Simulation summary

Q: What does PBEsol on rescaled r2SCAN geometries give for an unsupported (110) film with a thickness of 0.8 nm, made of titanium silicide (TiSi2) (Cmcm) ([001] transport at 300 K, 14-atomic-layer slab with two Si-terminated surfaces, each cleaved 0.40 Å above the underlying Si layer) (remark: not checked against measurements)?
A: The ballistic conductance per width (Fermi level shifted by -0.2 eV) is 5.19 G₀/nm, the ballistic conductance per width (Fermi level shifted by -0.1 eV) is 4.77 G₀/nm, the ballistic conductance per width (Fermi level shifted by +0.1 eV) is 3.98 G₀/nm and the ballistic conductance per width (Fermi level shifted by +0.2 eV) is 3.42 G₀/nm.

Q: What does DFT-r2SCAN give for an In atom (with a share of the trapped electrons; neighbours O at 2.06, 2.18 and 2.23 Å; nearest metal Zn at 2.64 Å; 1.6 Å from the defect) at an O vacancy with one H 4.2 Å away (charge -1; as H on metal; the missing O was bonded to 2 In and 2 Zn; the metals nearest to the vacant site are In at 1.6 Å, Zn at 2.0 Å, Zn at 2.5 Å, In at 3.1 Å and Zn at 3.3 Å) in amorphous indium-zinc oxide (1:2 In:Zn) (remark: a learned potential made the glass; it may ionize in a larger cell; metals trap two of the electrons, and in HSE06 such forms are almost never as stable as charge +1)?
A: The gain of s electrons in the atom's sphere (relative to the same atom without the defect) is 0.16.

Task: estimate the r2SCAN+rVV10 result for polar orthorhombic (Pca21) ZrO2 with Sc on 12.5% of the cation sites and Mo on 6.25% of the cation sites (stress-free, one quasi-random Zr26Sc4Mo2O64 cell).
Answer: mean Born effective charge of Sc 4.10 e, mean Born effective charge of Zr 5.40 e, mean Born effective charge of Mo 6.29 e and mean Born effective charge of O -2.65 e

Task: estimate the DFT-HSE06 result for N on O's site in theta-Al2O3 (C2/m) (on the O site with 3 Al neighbours at a mean 1.79 Å, net spin 1 μB at charge 0 and 0 μB at charge -1, in a metastable form at charge -1).
Answer: transition level above valence band (0/-1) 3.27 eV and transition level below conduction band (0/-1) 3.31 eV

Task: estimate the rev-vdW-DF2//r2SCAN+rVV10 result for initially clean Ag(100) after adsorption of 6.0 F atoms per nm² (A = 1.33 nm² per surface cell) (remark: r2SCAN+rVV10 missed its lab check on level shifts).
Answer: work function 6.17 eV and change in work function from the unmodified surface 1.65 eV

Task: estimate the rev-vdW-DF2 result for CH3CH2I(a) → CH3CHI(a) + H(a) on the Mo(110) surface with a preadsorbed oxygen density of 10.7 atoms/nm² (lateral cell area: 1.12 nm²) (remark: this method missed its lab check on clean surfaces' barriers; the layer has a lower arrangement that the search missed; the layer rearranges into a higher form than its reference, and a lower one may exist; the clean surface's value is doubtful; further bonds break past the saddle).
Answer: energy of the transition state less that on the clean surface, both relative to the gas 1.00 eV

Task: estimate the DFT-HSE06 result for near-interface Mg_Ga in an a-Al2O3/a-InGa3Zn2O8 stack (distance to interface 1 = 0.3 Å, in a-InGa3Zn2O8, O coordination number 4) (remark: one site in one model; this method missed its lab check; includes rebonding).
Answer: vertical level above valence band of amorphous InGa3Zn2O8 (charge 0 to -1) 2.86 eV, relaxation energy after the vertical transition (charge 0 to -1) 1.72 eV and mass-weighted displacement ΔQ between the charge states (0/-1) 5.2 amu^½ Å

Q: What does LAK on r2SCAN geometries give for an O atom (bonded to 2 Ga and 2 Zn at 1.91 to 2.13 Å) in amorphous mixed oxide of indium, gallium and zinc in the atomic proportions 2:3:1 (pristine structure from quench run 8) (remark: such values missed their lab check; a learned potential made the glass)?
A: The quadrupole coupling C_Q of ¹⁷O is 3.51 MHz.

Task: estimate the ωB97M-V/SMD//B3LYP-D4 with 12 explicit outer waters result for the aqueous association reaction ZnI(H2O)5⁺ + I⁻ = ZnI2(H2O)2⁰ + 3 H2O (remark: this method missed its lab check; the method's mean absolute error on like measurements is 2.5 log units).
Answer: log10 of the binding constant at 25 °C -1.2 and standard Gibbs energy of reaction at 25 °C 6.8 kJ/mol

Task: estimate the rev-vdW-DF2 result for the band of the Si-H stretch of SiH bonded to three Si (one mode per cell) at the reacting site before the step Br* + H* → HBr(g) (at the two atoms of one dimer (Si-Br and Si-H)) on otherwise clean Si(001)-2×1 (2.4 nm² cell).
Answer: mean length of the stretching bonds 1.502 Å

Task: estimate the HSE06 on r2SCAN geometries result for GaP (F-43m) with 6.25% of the P atoms replaced by Ge (1.5×10²¹ cm⁻³) (periodic neutral impurities, r2SCAN lattice of the undoped host, spin-orbit coupling neglected) (remark: this method missed its lab check).
Answer: optical effective mass (undoped host with as many holes in rigid bands) 0.475 m_e and unscreened plasma energy (undoped host with as many holes in rigid bands) 2.12 eV

Task: estimate the r2SCAN+rVV10 result for a capacitor stack at 0 V (film: wurtzite Ga0.67Sc0.33N (0001), both electrodes: B-terminated ZrB2 (0001)) (8 cation layers, chemically ordered alloy with zigzag chains of the minority cation, AlB2-structured ZrB2 strained to fit the film, sharp single-domain model, layers numbered in the direction of the polarization) (remark: not checked against measurements).
Answer: density of states at the Fermi level in cation plane 7 0.0060 per eV per cation and density of states at the Fermi level in cation plane 8 0.046 per eV per cation

Q: What does HISS give for a Ga DB backed by three As atoms near the In0.5Ga0.5As(110)/Al2O3 interface (1.2 Å into the In0.5Ga0.5As from interface 1, the upper (110) face of In0.5Ga0.5As against Al2O3, total charge 0, reaction: Ga-H + H2O → Ga-OH + H2) (remark: one path at one site in one model; not checked against measurements)?
A: The energy of the initial state relative to the neutral passivated site alone and H2O in the gas is -0.34 eV and the energy of the transition state relative to the neutral passivated site alone and H2O in the gas is 0.55 eV.

Q: What does ωB97M-V/C-PCM//B3LYP-D4 give for the H2SO5-driven aqueous oxidation of the Si-C bond of the cluster Si(OH)F2-CH2SiH3, modelling SiC or SiCO (3 explicit H2O added, c(etchant) = 1 mol/L, etchant parts already associated, alternative path other than the lowest, multistep oxidation) (remark: this method missed its lab check; probably too high, as this functional overestimates saddles with a long O-O bond)?
A: The Gibbs energy barrier at 25 °C (largest rise from the reactants or any minimum reached first) is 159.1 kJ/mol.

Q: What does r2SCAN ΔSCF give for a Zn atom (neighbours O at 1.91, 1.94, 1.96 and 2.08 Å; nearest metal In at 3.00 Å) in amorphous mixed oxide of indium, gallium and zinc in the atomic proportions 4:1:1 (pristine structure from quench run 5) (remark: not checked against measurements; a learned potential made the glass)?
A: The core-level Zn 2p binding-energy shift (relative to its element's mean in the defect-free film) is 0.09 eV.

Q: What does DD-PBE0 on HSE06 geometries give for Mg on B's site next to Si on B's site in h-BN (P63/mmc) (at the measured lattice, charge +1, spin 1/2, about C1 symmetry, nucleus: Si with 4 N at 1.63 to 1.99 Å, part of the defect, 4.05 Å from the atom with the most spin)?
A: The net spin on the atom (in its Voronoi cell) is 0.009 electrons.

Task: estimate the DFT-r2SCAN result for an O atom (bonded to 3 In and 1 Zn; 3.28 Å from the defect) at interstitial H (charge +1; as a hydroxyl; nearest metals Zn at 2.4 Å, In at 2.6 Å, In at 2.8 Å, In at 2.9 Å and In at 3.0 Å) in amorphous indium-zinc oxide (2:1 In:Zn) (remark: such values missed their lab check; a learned potential made the glass; the structure isn't a minimum in HSE06).
Answer: quadrupole coupling C_Q of ¹⁷O 3.31 MHz and field-gradient asymmetry η 0.79

Q: What does DFT-r2SCAN give for an O atom (bonded to 1 Ga and 3 Zn; 3.77 Å from the defect) at an O vacancy (charge 0; the missing O was bonded to 4 Zn; nearest metals Zn at 1.6 Å, Zn at 1.7 Å, Zn at 1.9 Å, Zn at 2.4 Å and Zn at 3.1 Å) in amorphous gallium-zinc oxide (1:5 Ga:Zn) (remark: not checked against measurements; a learned potential made the glass; with the core hole its sign may differ)?
A: The initial-state O 1s binding-energy shift (relative to its element's mean in the defect-free film) is -0.08 eV and the initial-state O 1s binding-energy shift (relative to the same atom without the defect) is -0.26 eV.

Q: What does PBEsol on HSE06 geometries give for As on C's site next to Mg on C's site in C (Fd-3m) (charge 0, spin 1/2, about C3v symmetry, nucleus: Mg with 9 C at 1.82 to 2.19 Å and 1 As at 2.19 Å, part of the defect, 2.19 Å from the atom with the most spin)?
A: The quadrupole coupling eQVzz/h of ²⁵Mg is 19.9 MHz and the net spin on the atom (in its Voronoi cell) is 0.047 electrons.

Q: What does PBEsol + non-self-consistent spin-orbit coupling on rescaled r2SCAN geometries give for an unsupported (0001) film with a thickness of 0.52 nm, made of Pt-Al compound Pt2Al3 (P-3m1) (slab of 5 atomic planes cleaved to leave Al 0.97 Å above the underlying Pt plane on each face, conduction along [1-100] at 300 K) (remark: not checked against measurements)?
A: The ballistic conductance per width (Fermi level shifted by -0.2 eV) is 4.06 G₀/nm, the ballistic conductance per width (Fermi level shifted by -0.1 eV) is 4.97 G₀/nm, the ballistic conductance per width (Fermi level shifted by +0.1 eV) is 3.25 G₀/nm and the ballistic conductance per width (Fermi level shifted by +0.2 eV) is 2.64 G₀/nm.

Q: What does DFT-r2SCAN give for an Mo-site Mn substitution at the coincidence interface joining tetragonal MoSi2(110) to Si-terminated 3C-SiC(111) (solute on an Mo site 1.2 Å from the interface, one per 0.71 nm², 4:9 cell match, 0.1° rotation, SiC strain -2% and -2.3%) (remark: not checked against measurements; an idealized interface, with no sites tried inside the SiC)?
A: The segregation energy from a substitutional site in bulk MoSi2 (negative if bound) is -0.82 eV.

Task: estimate the ωB97X-D3(BJ) result for the transition state of the gas-phase protolysis Rh(MeCp)(chd) + CH3SH → Rh(CH3S)(chd) + MeCpH (singlet path; MeCpH: 1-methylcyclopentadiene, chd: 1,3-cyclohexadiene).
Answer: magnitude of the imaginary frequency 1026 cm-1 and total Hirshfeld charge on the first reactant's atoms 0.06 e

Q: What does transition-state theory on PBEsol with r2SCAN+rVV10's prefactor give for a single Sn adatom at a type-A step edge (square microfacet) of Re(0001) (remark: the same calculation in r2SCAN+rVV10 missed its lab check on barriers; the prefactor is assumed, and may be tenfold off)?
A: The rate per path of descending the step by exchange (25 °C) is 45 s⁻¹, the rate per path of descending the step by exchange (100 °C) is 5500 s⁻¹, the rate per path of descending the step by exchange (250 °C) is 1.3e+06 s⁻¹ and the rate per path of descending the step by exchange (400 °C) is 2.7e+07 s⁻¹.

Q: What does DFT-r2SCAN give for substitutional aluminum on the yttrium site paired with a native oxygen interstitial (Al_Y–O_i) in cubic O3Y2 (charge +2, C1 symmetry, local vibrational mode: the 3rd highest of 3) (remark: its lab check passed, but had no case like this; may lie within the host's longitudinal optical band)?
A: The harmonic wavenumber is 640 cm-1 and the harmonic wavenumber (¹⁸O in place of ¹⁶O at the defect's O) is 633 cm-1.

Q: What does optB88-vdW//rev-vdW-DF2 give for the reaction Ni(CO)3* → Ni(CO)2* + CO* on Al-terminated NiAl(100) (remark: the same calculation in rev-vdW-DF2 missed its lab check)?
A: The activation barrier from the adsorbed reactant is 0.02 eV.

Task: estimate the HSE06 on r2SCAN+rVV10 geometries result for zinc blende AlN with Li on 12.5% of the cation sites and P on 12.5% of the cation sites (stress-free, one quasi-random Al36Li6P6N48 cell) (remark: not checked against measurements).
Answer: highest filled level relative to the wurtzite phase's (aligned at the anions) -0.42 eV and lowest empty level relative to the wurtzite phase's (aligned at the anions) 0.10 eV

Q: What does RPBE on r2SCAN geometries give for substitutional beryllium on the carbon site (Be_C) in tungsten carbide (W2C) (P-31m) (most favorable crystallographically distinct site, rich conditions limited only by the pure elements or spontaneous vacancies, no other intermetallics or compounds included) (remark: not checked against measurements)?
A: The solution energy (W-rich, Be from bulk Be) is 1.47 eV and the solution energy (C-rich, Be from bulk Be) is 1.57 eV.

Task: estimate the binary-encounter-Bethe (BEB) theory on Hartree-Fock orbitals with an ωB97M-V threshold result for gaseous Y(NH2)(OiPr)2 (name: amidodiisopropoxoyttrium) (remark: not checked against measurements).
Answer: total electron-impact ionization cross section at 70 eV 25.5 Å², total electron-impact ionization cross section at 100 eV 25.2 Å², total electron-impact ionization cross section at 200 eV 20.4 Å², total electron-impact ionization cross section at 500 eV 12.2 Å² and total electron-impact ionization cross section at 1000 eV 7.42 Å²

Q: What does DFT-HSE06 give for substitutional niobium on the tantalum site (Nb_Ta) in LiNbO3-type LiO3Ta (remark: less sure for a partly filled d or f shell; the host's gap is unsure)?
A: The transition level above valence band (0/-1) is 4.86 eV and the transition level below conduction band (0/-1) is 0.57 eV.

Task: estimate the PBEsol + Landauer transport result for an hcp Ti bicrystal boundary of symmetric tilt type, GB plane (10-16), tilt axis [1-210] (remark: the same calculation in r2SCAN missed its lab check; its magnetic state is unsure).
Answer: specific resistance of one spin channel alone (spin up) 4.33 fΩ m² and specific resistance of one spin channel alone (spin down) 4.33 fΩ m²

Task: estimate the r2SCAN ΔSCF on r2SCAN+rVV10 geometries result for a C atom (bonded to O, and to Zr of the surface) of intact adsorbed CO on bare monoclinic ZrO2(-111) (coverage 0.75 per nm²) (remark: its lab check passed, but had no case like this; less sure, as electrons probably drifted into a level that the hole pulls down).
Answer: core-level C 1s binding energy (from the vacuum level of the adsorbate-free surface, calibrated to one measured line) 293.74 eV

Q: What does rev-vdW-DF2 give for the band of the bend of OH bonded to Hf and two La (the highest in wavenumber of 3 such; one mode per cell) at the reacting site after the step O-H* + HfCl4 → O-HfCl3* + HCl on (0001)-oriented hexagonal La2O3 with a hydroxylated surface (OH coverage: 10.0 nm⁻²) (A_cell = 1.2 nm²) (remark: not checked against measurements; one of several forms of this termination; the product may have lower forms)?
A: The infrared intensity (per cell, field normal to the surface) is 69 km/mol.